Within harmonic transition-state theory on optB88-vdW//rev-vdW-DF2, the reaction (EtCp)* → cyclo[C(CH2CH2)CHCHCHCH]* + H* on Ir(100) (remark: the same calculation in rev-vdW-DF2 missed its lab check on barriers) is found to have a log10 k_fwd (s⁻¹) at 200 °C of 7.4, a log10 k_fwd (s⁻¹) at 300 °C of 8.2, a log10 k_fwd (s⁻¹) at 400 °C of 8.8 and a log10(k_rev/s⁻¹) at 300 °C, per site at unit coverages of 4.8.
the reaction AlCl3* → AlCl2* + Cl* on Al-terminated γ-TiAl(110) precovered with 6.6 I per nm² (1.37 nm² cell) was studied in harmonic transition-state theory on optB88-vdW//rev-vdW-DF2 (remark: the same calculation in rev-vdW-DF2 missed its lab check on clean surfaces' barriers; the surface itself rearranges; the barrier may be far too high, as the path may not begin at the reactant's lowest pose; may include a further rebuilding of the surface; may be too fast, as any rise to the separated fragments isn't counted), where its log10 k_fwd (s⁻¹) at 200 °C equals 1.5, its log10 k_fwd (s⁻¹) at 300 °C equals 3.3 and its log10 k_fwd (s⁻¹) at 400 °C equals 4.5.
Within harmonic transition-state theory on RPBE//rev-vdW-DF2, the reaction RuCl₄* + AlCl₃* → AlCl₄* + RuCl₃* on the Al/Ru-terminated RuAl(110) surface (remark: close to its periodic image, so may depend on the cell's size; only an estimate, as no saddle converged; further bonds break past the saddle) is found to have a 200 °C forward rate constant per site at unit coverages, log10(k/s⁻¹) of 1.8, a 300 °C forward rate constant per site at unit coverages, log10(k/s⁻¹) of 3.8, a 400 °C forward rate constant per site at unit coverages, log10(k/s⁻¹) of 5.2 and a log10(k_rev/s⁻¹) at 300 °C, per site at unit coverages of 10.5.
the reaction Me-amd* → CH3CNCH3* + CH3N* on Al-terminated NiAl(100) (Me-amd: N,N'-dimethylacetamidinate) was studied in harmonic transition-state theory on RPBE//rev-vdW-DF2, where its log10 k_fwd (s⁻¹) at 200 °C equals 11.7, its log10 k_fwd (s⁻¹) at 300 °C equals 12.1, its log10 k_fwd (s⁻¹) at 400 °C equals 12.3 and its log10(k_rev/s⁻¹) at 300 °C, per site at unit coverages equals 7.1.
the reaction CH3C(O)CHC(CH2)O* → CH3CCHC(CH2)O* + O* on Ni/Si-terminated NiSi(010) (axes b < a < c) was studied in harmonic transition-state theory on optB88-vdW//rev-vdW-DF2 (remark: the same calculation in rev-vdW-DF2 missed its lab check on barriers), where its log10 k_fwd (s⁻¹) at 200 °C equals 0.2, its log10 k_fwd (s⁻¹) at 300 °C equals 2.5, its log10 k_fwd (s⁻¹) at 400 °C equals 4.0 and its log10(k_rev/s⁻¹) at 300 °C, per site at unit coverages equals -4.8.
the elementary step CH₃CH(CH₃)OH* → CH₃CH(CH₃)O* + H* on the Rh(111) surface precovered by 2.5 Me-amd nm⁻² (1.57 nm² cell, Me-amd: N,N'-dimethylacetamidinate) was studied in harmonic transition-state theory on RPBE//rev-vdW-DF2 (remark: may be too fast, as any rise to the separated fragments isn't counted; the reactant is unbound in this method, so this means little), where its log10 k_fwd (s⁻¹) at 200 °C equals 0.4, its log10 k_fwd (s⁻¹) at 300 °C equals 2.4 and its log10 k_fwd (s⁻¹) at 400 °C equals 3.8.
the reaction SiHCl3* → SiCl3* + H* on Si-terminated tetragonal WSi2(112) precovered with 14.5 Si per nm² (1.24 nm² cell) was studied in harmonic transition-state theory on r²SCAN+rVV10//rev-vdW-DF2 (remark: the same calculation in rev-vdW-DF2 missed its lab check on clean surfaces' barriers; an adsorbed state may be short-lived; the search may have missed a lower arrangement of the layer), where its log10 k_fwd (s⁻¹) at 200 °C equals 7.6, its log10 k_fwd (s⁻¹) at 300 °C equals 8.4 and its log10 k_fwd (s⁻¹) at 400 °C equals 8.9.
the reaction Ti(HN(CH3)2)(N(CH3)2)(NH2)(Cp)* → Ti(N(CH3)2)(NH2)(Cp)* + HN(CH3)2* on N/Ti-terminated TiN(100) was studied in harmonic transition-state theory on RPBE//rev-vdW-DF2, where its log10 k_fwd (s⁻¹) at 200 °C equals 10.7, its log10 k_fwd (s⁻¹) at 300 °C equals 11.1, its log10 k_fwd (s⁻¹) at 400 °C equals 11.4 and its log10(k_rev/s⁻¹) at 300 °C, per site at unit coverages equals -1.8.
the reaction Ni(CH2CHCH2)2* → Ni(CH2CHCH2)* + CH2CHCH2* on Ni-terminated δ-Ni2Si(100) (axes b < a < c) precovered with 2.9 N(CH3)2 per nm² (1.05 nm² cell) was studied in harmonic transition-state theory on rev-vdW-DF2 (remark: this method missed its lab check on clean surfaces' barriers; the layer rearranges into a higher form than its reference, and a lower one may exist; an adsorbed state may be short-lived; DFT didn't follow the whole path; may be too fast, as any rise to the separated fragments isn't counted), where its log10 k_fwd (s⁻¹) at 200 °C equals 9.5, its log10 k_fwd (s⁻¹) at 300 °C equals 10.1 and its log10 k_fwd (s⁻¹) at 400 °C equals 10.5.
the reaction Ru(dmpd)2* → Ru(CH3C(CH2)CHC(CH2)CH2)(dmpd)* + H* on Ru(10-15) precovered with 5.9 O per nm² (1.69 nm² cell, dmpd: 2,4-dimethylpentadienyl) was studied in harmonic transition-state theory on r²SCAN+rVV10//rev-vdW-DF2 (remark: the same calculation in rev-vdW-DF2 missed its lab check on clean surfaces' barriers; the layer rearranges into a higher form than its reference, and a lower one may exist; the search may have missed a lower arrangement of the layer; may be too fast, as any rise to the separated fragments isn't counted), where its log10 k_fwd (s⁻¹) at 200 °C equals 7.9, its log10 k_fwd (s⁻¹) at 300 °C equals 8.7, its log10 k_fwd (s⁻¹) at 400 °C equals 9.3 and its log10 of the probability of reaction per impinging gas molecule at 300 °C, provided the layer does not block it equals 0.0.
the reaction Al(CH3)2Cl* → Al(CH3)Cl* + CH3* on Al/Ir-terminated IrAl(110) precovered with 9.8 F per nm² (1.02 nm² cell) was studied in harmonic transition-state theory on rev-vdW-DF2 (remark: this method missed its lab check on clean surfaces' barriers; the surface itself rearranges; the layer rearranges into a higher form than its reference, and a lower one may exist; an adsorbed state may be short-lived; it may split as it lands; the layer has a lower arrangement that the search missed; the barrier may be too high, as the path starts above the reactants' lowest state; the saddle has no imaginary mode on a rigid slab; the search may have missed a lower arrangement of the layer; may include a further rebuilding of the surface; an earlier saddle may be higher; may be too fast, as any rise to the separated fragments isn't counted; further bonds break past the saddle), where its log10 k_fwd (s⁻¹) at 200 °C equals 8.2, its log10 k_fwd (s⁻¹) at 300 °C equals 9.0 and its log10 k_fwd (s⁻¹) at 400 °C equals 9.6.
the reaction SiH2I2* → SiHI2* + H* on Si-terminated PtSi(011) (axes b < a < c) precovered with 3.8 CH2CHCH2 per nm² (1.58 nm² cell) was studied in harmonic transition-state theory on optB88-vdW//rev-vdW-DF2 (remark: the same calculation in rev-vdW-DF2 missed its lab check on clean surfaces' barriers; the barrier may be too high, as the path starts above the reactants' lowest state; the layer rearranges into a higher form than its reference, and a lower one may exist), where its log10 k_fwd (s⁻¹) at 200 °C equals 3.1, its log10 k_fwd (s⁻¹) at 300 °C equals 4.8, its log10 k_fwd (s⁻¹) at 400 °C equals 5.9, its log10(k_rev/s⁻¹) at 300 °C, per site at unit coverages equals -1.8 and its log10 of the probability of reaction per impinging gas molecule at 300 °C, provided the layer does not block it equals -6.3.